First-principles data

Calculations on the dissociation of adsorbed SiHCl3 into adsorbed SiHCl2 and Cl on I-covered, Si-terminated tetragonal MoSi2(112) (5.6 I nm⁻²) (in-plane cell area 1.24 nm²) with r2SCAN+rVV10//rev-vdW-DF2 (remark: the same calculation in rev-vdW-DF2 missed its lab check on clean surfaces' barriers; the surface itself rearranges; the barrier may be too high, as the path starts above the reactants' lowest state; the layer rearranges into a higher form than its reference, and a lower one may exist; the search may have missed a lower arrangement of the layer) yield a transition-state energy relative to the adsorbed reactant of 2.08 eV.
With RPBE//rev-vdW-DF2, we obtain for the reaction N2H4* → 2 NH2* on Rh(111) precovered with 1.3 hfac per nm² (1.57 nm² cell, hfac: hexafluoroacetylacetonate) a transition-state energy relative to the adsorbed reactant of 0.60 eV and a reverse Ea relative to isolated adsorbed products of 1.55 eV.
Calculations on CCOH* → CCO* + H* on η2-CuAl(001) (Al/Cu-terminated, axis convention b < c < a) with rev-vdW-DF2 (remark: this method missed its lab check) yield a transition-state energy relative to the adsorbed reactant of 0.67 eV.
Calculations on decomposition of adsorbed Mo(CH2CHCH2)4 to adsorbed Mo(CH2CHCH2)3 and adsorbed CH2CHCH2 on Mo(110) with 11.4 preadsorbed H atoms per nm² (in-plane cell area 1.75 nm²) with rev-vdW-DF2 (remark: this method missed its lab check on clean surfaces' barriers) yield a transition-state energy relative to the adsorbed reactant of 1.13 eV and a transition-state destabilisation relative to the clean surface, both energies referenced to the gas (positive = less stable) of 1.34 eV.